Calculated properties

PBEsol gives VMo3Cu4Al4 (space group I4mm) a density of states within about 0.4 eV of the Fermi level of 0.477 states/eV per atom. PBEsol gives TiAuIn2 (space group P4/mmm) (uniaxial [001] strain of -3.6%, laterally clamped) (remark: without LO-TO splitting) a top optical phonon of 246 cm-1. LDA gives KClF6 (space group R-3) (+0.75% [11-20] uniaxial strain) a volume of 12.7 Å³/atom. LDA gives CsRbHCl (space group R3m) (biaxial ε∥ = +1.6%, (0001) plane) a lowest optical phonon at the zone centre (negative if imaginary) of 58.47 cm⁻¹. LDA gives Sn3Ge2C (space group I-4m2) a density of states within about 0.2 eV of the Fermi level of 0.156 states/eV per atom. vdW-DF-C09 gives SrVO2 (space group C2/m) a largest spin moment on one atom of 2.222 μB. AM05 gives LaInSi2 (space group P-3m1) (-3% biaxial strain in the (11-20) plane) a density of states within about 0.2 eV of the Fermi level of 0.325 states/eV per atom. r2SCAN gives Hf2GaN (space group P63/mmc) a volume of 15.4 Å³/atom. PBEsol gives MgPd3Ag2 (space group P-3m1) an elastic constant C33 of 271.6 GPa, an elastic constant C44 of 36.31 GPa, a Poisson's ratio (Hill average) of 0.370, a longitudinal speed of sound in a polycrystal of 4.395 km/s, a transverse speed of sound in a polycrystal of 1.997 km/s and an elastic Debye temperature of 268.7 K. HSE06 gives RbC2N2Br (space group C2/m) (-2.25% biaxial strain in the (001) plane, other dimensions held) a calculated smallest direct gap of 6.779 eV. r2SCAN+SOC gives La2Zn2PSbO2 (space group P4mm) (+1.5% [100] uniaxial strain) an energy relative to the unstrained cell of 1.924 meV/atom and a uniaxial stress, positive in tension of 2.060 GPa. MACE-MPA-0 (machine-learned potential) predicts that Cu2AuAsSe4 (space group I-42m) has a bulk modulus of 52 GPa. PBEsol gives Li2PbGeS4 (space group I-42m) a lowest optical phonon at the zone centre (negative if imaginary) of 40.77 cm⁻¹, a mean electronic relative permittivity of 7.888, a long-wavelength refractive index (mean over directions) of 2.808 and a birefringence (extraordinary less ordinary index) of 0.040. rMS-RPBEl gives B2PAs (space group P-4m2) (-3.6% uniaxial strain along [100], other dimensions held) an energy relative to the unstrained cell of 20.39 meV/atom and a uniaxial stress, positive in tension of -14.53 GPa. PBEsol predicts that BeZn3S2Se2 (space group Cmm2) (biaxial ε∥ = -1%, (001) plane) has a static permittivity of 9.1. PBEsol gives FeP2 (space group I4/mcm) a lowest optical phonon at the zone centre (negative if imaginary) of 184.7 cm⁻¹.